formula & case & functional & remark & ¹⁷O NMR quadrupolar coupling parameter C_Q [MHz] \\
\hline
a-InGaZnO4 model prepared by cooling at 270 K/ps & O atom (bonded to 2 In and 1 Ga at 1.89 to 2.19 Å), non-defective cell, melt-quench realization 4 & LAK on r2SCAN geometries & such values missed their lab check; a learned potential made the glass & 4.53 \\